Q: What does r2SCAN+rVV10 on r2SCAN geometries give for cleavage fracture on a (111) plane decorated with Ir_Al substitutional defects in aluminum (Al) (Fm$\bar{3}$m, cubic) (Ir coverage 3.63 atoms nm⁻² or 1 per 4 primitive 1×1 cells, no net cell charge, cleavage through a 2.30 Å interlayer gap) (remark: not checked against measurements)?
A: The change in the rigid work of separation per Ir atom (from the pure crystal's) is 0.63 eV, the peak traction (in rigid separation, estimated at r2SCAN's peak opening) is 17.2 GPa and the relative change in the peak traction (from the pure crystal's, estimated at r2SCAN's peak opening) is 23.0 %.